Task: estimate the r2SCAN+rVV10 result for C26H28CoN6O8 (P-1).
Answer: average Bader volume per N atom 16.5 Å^3, average Bader volume per H atom 4.5 Å^3, average Bader volume per Co atom 9.1 Å^3, average Bader volume per C atom 10.2 Å^3 and average Bader volume per O atom 17.1 Å^3

Q: What does r2SCAN+U+rVV10 give for TlMnSn2Cl8 (P-1)?
A: The shortest Mn–Cl bond length is 2.29 Å, the shortest Sn–Cl bond length is 2.57 Å and the shortest Tl–Cl bond length is 3.26 Å.

Q: What does r2SCAN give for Y4In5 (P63/mcm)?
A: The average Bader volume per Y atom is 18.4 Å^3 and the average Bader volume per In atom is 33.2 Å^3.

Task: estimate the r2SCAN result for Sr2PtIn6 (P-3m1).
Answer: wavelength of the dip in R(λ) 420 nm and reflectance at the dip minimum 51 %

Task: estimate the r2SCAN result for La3Re2O9 (P-1).
Answer: mean net atomic charge of La from Bader analysis 2.22 e, mean net atomic charge of Re from Bader analysis 2.19 e and mean net atomic charge of O from Bader analysis -1.23 e

Task: estimate the r2SCAN result for TiMn2AlC2 (P63/mmc).
Answer: unscreened free-electron (Drude) plasma energy 2.76 eV, minimum unscreened plasma energy over polarizations 0.90 eV, lowest plasmon energy ħω_pl 13.09 eV, solar absorptivity of the opaque material 47 %, T_vis of a 10 nm film 19 % and spectral extent of optical hyperbolicity 0.00 eV

Task: estimate the r2SCAN result for Mg4In3 (I4/mmm).
Answer: unscreened free-electron (Drude) plasma energy 7.64 eV, minimum unscreened plasma energy over polarizations 6.32 eV, lowest plasmon energy ħω_pl 11.26 eV, localised surface plasmon Q factor (−ε_1/ε_2) for 633 nm light 1.8, solar absorptivity of the opaque material 14 % and T_vis of a 10 nm film 16 %

Task: estimate the r2SCAN result for V5Mn (Cmmm).
Answer: ΔH_f -0.06 eV atom⁻¹